Calculated properties

r²SCAN predicts that B_Si in V2Si2O7 (C2/m, #12) (substituted fraction x = 1/6) has a lattice parameter a of 6.046 Å, a cell length b of 8.221 Å, a cell parameter along the c axis of 4.637 Å, a ⟨dNN⟩ (dopant site, 4-fold coordination) of 1.489 Å and a volumetric strain based on volume per atom of -4.371 %.
r²SCAN+D4+SOC predicts that a two-dimensional structure of AlAsSiS (P3m1, #156) (1 ML) (remark: doubtful) has an ionization potential of 5.91 eV.
HSE06 predicts that the (100) surface of Y2Sb (I4/mmm) (8.7 Å film) has an electron work function of 3.20 eV.
PET-OMAD-S (machine-learned potential) gives Mg2Zn2Al(100) surface (P4/mbm, #127) (t_film = 13.2 Å) a γ_surf of 0.98 J/m^2.
r²SCAN predicts that V_S⁰ in LiAgAl2S4 (I-42m, #121) (40-site supercell, all Δμ = 0 relative to the elemental phases) has a defect formation energy of 3.41 eV.
HSE06 gives Cu7Al3 (C2/m, #12) (remark: doubtful: it includes the strain energy of another functional's geometry) a ΔEf of -0.19 eV per atom.
vdW-DF gives V_Bi⁰ (site 2 of 2) in InBi4Se7 (P-3m1, #164) (36 atoms per supercell) (remark: doubtful: the average over energy may be far from the value at the Fermi level itself, and can even change the other way) a DOS within ~0.4 eV of EF of 0.430 states/eV per atom.
LDA gives a neutral Al-on-Nb antisite (site 1 of 2) in Al4Nb3C6 (R-3m) (52-atom cell) a DOS within ~0.4 eV of EF of 0.237 states/eV per atom.